First-principles data

monolayer HfS2 on a polar monolayer of CuGaP2Se6, √3×√3 on 1×1 cells, rotated by 30°, the polar layer strained to fit, the polar layer's dipole away from HfS2, which lies on its side without the Cu | HSE06-D3(BJ) on r²SCAN+rVV10 geometries (remark: not checked against measurements) | voltage of the top-side vacuum with respect to the bottom-side vacuum -0.387 V
heterobilayer with ZrS₂ on top of polar CuBiP₂S₆, polar layer strained into a √3×√3 on 1×1 coincidence cell at 30° rotation, with both its copper side and its dipole facing ZrS₂ | HSE06-D3(BJ) on r²SCAN+rVV10 geometries (remark: not checked against measurements) | voltage of the top-side vacuum with respect to the bottom-side vacuum 0.356 V
HfSe₂(1L)/In₂Te₃(1L) stack (polar In₂Te₃, α-In₂Se₃ prototype), HfSe₂ (2×2) rotated 30° on the six-coordinate face of the polar monolayer (√3×√3), the latter strained to match and polarized away from the interface | rev-vdW-DF2 (remark: not checked against measurements) | voltage of the top-side vacuum with respect to the bottom-side vacuum -0.942 V
PtS₂(1L)/Ga₂Te₃(1L) stack (polar Ga₂Te₃, α-In₂Se₃ prototype), PtS₂ (2×2) rotated 30° on the six-coordinate face of the polar monolayer (√3×√3), the latter strained to match and polarized away from the interface | HSE06-D3(BJ) on r²SCAN+rVV10 geometries (remark: not checked against measurements) | voltage of the top-side vacuum with respect to the bottom-side vacuum -1.010 V
heterobilayer with PtSe₂ on top of polar CuGaP₂Se₆, polar layer strained into a √3×√3 on 1×1 coincidence cell at 30° rotation, with both its copper side and its dipole facing PtSe₂ | optB86b-vdW (remark: not checked against measurements) | voltage of the top-side vacuum with respect to the bottom-side vacuum 0.287 V
HfSe₂(1L)/Ga₂Se₃(1L) stack (polar Ga₂Se₃, α-In₂Se₃ prototype), 1×1 on 1×1 supercell, polar layer strained to match, polarization pointing away from HfSe₂, which sits on the sixfold-coordinated side | r²SCAN+rVV10 (remark: not checked against measurements) | voltage of the top-side vacuum with respect to the bottom-side vacuum -1.283 V